Computed values

r2SCAN+rVV10 gives Ga(NH3)2Cl3 in C2/m a nearest neighbours (N–H) of 1.02 Å, a nearest neighbours (Ga–N) of 2.00 Å and a nearest neighbours (Ga–Cl) of 2.34 Å.

r2SCAN+rVV10 predicts that CuC2NH2Br in P-1 has a hole density of states mass of 6.8 m_e, an effective density of valence states at 300 K of 4.5e+20 per cm³ and a distance to the next valence band of 0.00 eV.

r²SCAN gives KHfS2F in P21/m a distance to the next valence band of 0.09 eV.

r2SCAN + SOC predicts that LuBiO4 in P2/c has a valence spin splitting of 0.00 meV, a valence spin splitting coefficient α of 0.00 eV Å, a conduction spin splitting of 0.00 meV and a conduction spin splitting coefficient α of 0.00 eV Å.

r2SCAN+rVV10 gives KLi2AsBr6 in R-3 an electron density of states mass of 5.3 m_e, an effective density of conduction states at 300 K of 3e+20 per cm³, a distance to the next conduction band of 0.04 eV, a hole mass of 3.4 m_e, a hole density of states mass of 13 m_e and an effective density of valence states at 300 K of 1.2e+21 per cm³.

r2SCAN+rVV10 gives VSbF10 in P-1 an electrons per atom (filled shells, V 3d) of 2.6, a band centre from the valence band top (filled shells, V 3d) of -3.98 eV, an electrons per atom (filled shells, Sb 5s) of 0.6, a band centre from the valence band top (filled shells, Sb 5s) of -6.79 eV, an electrons per atom (filled shells, Sb 5p) of 0.8 and a band centre from the valence band top (filled shells, Sb 5p) of -3.36 eV.

r²SCAN predicts that Sc2Co4GaGe3 in P-4m2 has a quadrupole coupling size (Ga) of 23.3 MHz and a highest NQR line (Ga) of 11.7 MHz.

r²SCAN predicts that Ti2IrPdCu2Ga2 in P-4m2 has a permittivity at 633 nm (ε1) of 3.5 and a permittivity at 633 nm (ε2) of 25.